compound, symmetry, system, functional, remark, integrated spin magnetization in the atom's Voronoi volume [electrons]
diamond cubic Si, Fd-3m, "vacancy of Si, charge -1, spin 1/2, about C2v symmetry, nucleus: Si with 4 Si at 2.36 to 2.40 Å, 2.4 Å from the atom with the most spin, mean of 2 alike", PBEsol on HSE06 geometries, not the lowest state that a search found; the ground state is unsure, 0.049
4H-carborundum, -, "V_Si center, 4H polytype, charge -3, spin 1/2, on the quasi-cubic site of Si, about Cs symmetry, nucleus: C with 3 Si at 1.78 to 1.79 Å, 3.39 Å from the atom with the most spin", r²SCAN on HSE06 geometries, -, 0.015